Computed values

Q: What does r2SCAN+rVV10 give for Hf5MnRh4 (P4/mmm, tetragonal) (remark: doubtful)?
A: The electronic DOS in a window of about ±0.2 eV centered on the Fermi energy is 0.719 states/eV per atom.

Task: estimate the PBEsol result for CrFe4Rh (F-43m, cubic) (ε_biax = +2.25% in the (001) plane) (remark: doubtful).
Answer: electronic DOS in a window of about ±0.2 eV centered on the Fermi energy 0.842 states/eV per atom, spin polarization near the Fermi level 12.85 %, highest spin magnetic moment among all atomic sites 2.360 Bohr magnetons, spin-orbit-induced magnetic anisotropy energy (positive for an easy axis) -0.031 meV/atom, magnetocrystalline anisotropy energy density (positive for an easy axis) -0.426 MJ/m³ and orbital magnetic moment of the most magnetic element 0.009 Bohr magnetons

Task: estimate the LDA result for Hg2STe (R3m, rhombohedral).
Answer: electronic DOS in a window of about ±0.2 eV centered on the Fermi energy 0.094 states/eV per atom

Task: estimate the BEEF-vdW result for CaYSeS (R3m, rhombohedral).
Answer: electronic DOS in a window of about ±0.2 eV centered on the Fermi energy 0.380 states/eV per atom and average Fermi velocity 5.739 10⁵ m/s

Q: What does WC give for HfCo3B2 (P6/mmm, hexagonal)?
A: The electronic DOS in a window of about ±0.2 eV centered on the Fermi energy is 0.494 states/eV per atom.

Q: What does r2SCAN+D3(BJ) give for ReTi2S2Se4 (P3m1)?
A: The electronic DOS in a window of about ±0.2 eV centered on the Fermi energy is 0.394 states/eV per atom.

Task: estimate the BEEF-vdW result for ZrTi4Ir (C2/m) (+0.75% biaxial strain in the (001) plane).
Answer: electronic DOS in a window of about ±0.2 eV centered on the Fermi energy 1.243 states/eV per atom, strain energy 0.958 meV/atom and average in-plane stress (tensile positive) 1.591 GPa

Task: estimate the PBEsol result for Ni3AgSn2Sb (Cm).
Answer: electronic DOS in a window of about ±0.2 eV centered on the Fermi energy 0.464 states/eV per atom

Q: What does TM give for ScPt2Cd (P4/mmm, tetragonal)?
A: The electronic DOS in a window of about ±0.2 eV centered on the Fermi energy is 0.277 states/eV per atom and the average Fermi velocity is 7.734 10⁵ m/s.

Q: What does HSE06 give for Ba2Zn2In (C2/c, monoclinic)?
A: The electronic DOS in a window of about ±0.2 eV centered on the Fermi energy is 0.577 states/eV per atom.

Q: What does TASK give for KLaNbTiO6 (F-43m, cubic)?
A: The electronic DOS in a window of about ±0.2 eV centered on the Fermi energy is 0.218 states/eV per atom.

Task: estimate the rVV10 result for NpPt2Ge2 (I4/mmm) (remark: not the ground state; doubtful: it relaxed to a cell whose proportions differ from the given one's by over 8%).
Answer: electronic DOS in a window of about ±0.2 eV centered on the Fermi energy 1.274 states/eV per atom, spin polarization near the Fermi level 38.58 % and highest spin magnetic moment among all atomic sites 3.823 Bohr magnetons

Q: What does WC give for FePt2Ga (I4/mmm) (+2% uniaxial strain along [001], other dimensions held)?
A: The electronic DOS in a window of about ±0.2 eV centered on the Fermi energy is 0.690 states/eV per atom, the average Fermi velocity is 3.450 10⁵ m/s, the spin polarization near the Fermi level is -62.04 %, the highest spin magnetic moment among all atomic sites is 2.878 Bohr magnetons, the strain energy is 4.616 meV/atom and the axial stress under uniaxial loading (tensile positive) is 5.501 GPa.

Q: What does PBEsol give for Ti2RuSi2 (P4/mbm, tetragonal) (-0.8% uniaxial deformation along [100])?
A: The electronic DOS in a window of about ±0.2 eV centered on the Fermi energy is 0.633 states/eV per atom, the strain energy is 0.704 meV/atom and the axial stress under uniaxial loading (tensile positive) is -1.993 GPa.

Task: estimate the LDA result for Ta3C2 (Cmcm, orthorhombic).
Answer: electronic DOS in a window of about ±0.2 eV centered on the Fermi energy 0.383 states/eV per atom

Q: What does PBEsol give for AlIn2N2P (P3m1, trigonal)?
A: The electronic DOS in a window of about ±0.2 eV centered on the Fermi energy is 0.130 states/eV per atom.

Task: estimate the HSE06 result for UHg2 (P6/mmm, hexagonal).
Answer: electronic DOS in a window of about ±0.2 eV centered on the Fermi energy 0.358 states/eV per atom, spin polarization near the Fermi level 9.07 % and highest spin magnetic moment among all atomic sites 2.790 Bohr magnetons

Task: estimate the LDA result for V4GaGe (P4/mmm, tetragonal).
Answer: electronic DOS in a window of about ±0.2 eV centered on the Fermi energy 0.741 states/eV per atom

Task: estimate the mBEEF result for PtVMoS6 (Cm) (at 1 GPa).
Answer: electronic DOS in a window of about ±0.2 eV centered on the Fermi energy 0.340 states/eV per atom

Task: estimate the LDA result for MoCrPt6 (P4/mmm, tetragonal) (ε_biax = +3% in the (100) plane).
Answer: electronic DOS in a window of about ±0.2 eV centered on the Fermi energy 0.948 states/eV per atom, spin polarization near the Fermi level 41.64 % and highest spin magnetic moment among all atomic sites 3.037 Bohr magnetons

Task: estimate the MVS result for Fe2Co3 (R-3m, rhombohedral).
Answer: electronic DOS in a window of about ±0.2 eV centered on the Fermi energy 0.667 states/eV per atom, spin polarization near the Fermi level -62.96 % and highest spin magnetic moment among all atomic sites 2.965 Bohr magnetons

Q: What does SCAN give for Zr6RuSi2 (P-62m, hexagonal)?
A: The electronic DOS in a window of about ±0.2 eV centered on the Fermi energy is 1.067 states/eV per atom.

Q: What does PBEsol give for NiPtIn3 (P2/m, monoclinic)?
A: The electronic DOS in a window of about ±0.2 eV centered on the Fermi energy is 0.285 states/eV per atom.

Task: estimate the r2SCAN-L result for V6CrGe (Pm-3, cubic) (3 GPa).
Answer: electronic DOS in a window of about ±0.2 eV centered on the Fermi energy 0.828 states/eV per atom

Task: estimate the r2SCAN+rVV10 result for IrCo5 (P-62m, hexagonal).
Answer: electronic DOS in a window of about ±0.2 eV centered on the Fermi energy 0.743 states/eV per atom, spin polarization near the Fermi level -64.60 %, highest spin magnetic moment among all atomic sites 1.921 Bohr magnetons and orbital magnetic moment of the most magnetic element 0.105 Bohr magnetons

Q: What does HSE06 give for TaMnIrNi (Pmmm, orthorhombic)?
A: The electronic DOS in a window of about ±0.2 eV centered on the Fermi energy is 0.380 states/eV per atom, the spin polarization near the Fermi level is -80.65 % and the highest spin magnetic moment among all atomic sites is 3.504 Bohr magnetons.

Q: What does PBEsol give for FeCN2 (P63/mmc) (remark: not the ground state)?
A: The electronic DOS in a window of about ±0.2 eV centered on the Fermi energy is 0.566 states/eV per atom, the spin polarization near the Fermi level is -45.58 % and the highest spin magnetic moment among all atomic sites is 3.312 Bohr magnetons.

Q: What does PBEsol give for ScTaMoIr (F-43m, cubic) (constrained to the TiTaMoIr lattice)?
A: The electronic DOS in a window of about ±0.2 eV centered on the Fermi energy is 0.886 states/eV per atom, the average Fermi velocity is 3.479 10⁵ m/s, the modulus of rigidity (Hill average) is 110.2 GPa, the aggregate Young's modulus Y (VRH) is 289.8 GPa, the C11 is 429.0 GPa and the C12 is 175.8 GPa.

Q: What does LDA give for hexagonal WC (P-6m2) (+0.75% biaxial strain in the (11-20) plane)?
A: The electronic DOS in a window of about ±0.2 eV centered on the Fermi energy is 0.147 states/eV per atom, the strain energy is 3.180 meV/atom and the average in-plane stress (tensile positive) is 6.855 GPa.

Task: estimate the rev-vdW-DF2 result for tin ditelluride (R-3m, rhombohedral) (2 GPa).
Answer: electronic DOS in a window of about ±0.2 eV centered on the Fermi energy 0.590 states/eV per atom

Q: What does PBEsol+D3(BJ)-ATM give for Sc3Au2Al4 (C2/m, monoclinic) (constrained to the Sc3Au2Ga4 lattice)?
A: The electronic DOS in a window of about ±0.2 eV centered on the Fermi energy is 0.633 states/eV per atom.

Q: What does OFR2 give for Ba3LaAg4 (P4/mmm, tetragonal)?
A: The electronic DOS in a window of about ±0.2 eV centered on the Fermi energy is 0.970 states/eV per atom.